First-principles data

DFT (PBEsol) gives Pt4AlSi in P4/nmm a total magnetic moment per atom of 0.00 μ_B/atom. r²SCAN+U gives CaCrSiO5 in C2/c, no. 15 (remark: the magnetic order is undecided) a largest atomic magnetic moment of 1.74 μB, a magnetization of 0.26 T and an energy change from FM to the most stable non-FM ordering of 0.3 meV per magnetic atom. r2SCAN meta-GGA predicts that BeFe2O4 (beryllium ferrite) in Pnma, no. 62 has a total magnetic moment per atom of 0.00 μ_B/atom. r2SCAN meta-GGA gives GdPdAl3 in I4mm a computed band gap of 0.00 eV.